Computed values

Within r2SCAN with HSE06 band edges, a Eu<sub>Ba</sub> center in tetragonal barium titanate (remark: By its imaginary polar vibration the perfect crystal would distort at 0 K, and these numbers are for the undistorted form) is found to have an E<sub>c</sub> − ε(0/−1) of 0.03 eV. Within r2SCAN+rVV10 and r2SCAN, PtGeSe<sub>4</sub> [C2/m, No. 12] is found to have a m<sub>pol</sub> (holes) of 0.49 m₀. Within r2SCAN+rVV10 with HSE06 band edges, a Mg<sub>Cu</sub> center in AgCu<sub>2</sub>TaSe<sub>4</sub> [P-42m, No. 111] (growth conditions giving the lowest defect formation energy) is found to have an energy of formation for net charge -1 with the electron chemical potential at the VBM of 4.41 eV. SrCu<sub>2</sub>SiS<sub>4</sub> [I-42m, No. 121] was studied in r²SCAN (remark: signs depend on the cell's orientation), where its NLO coefficient d14 equals -0.72 pm/V.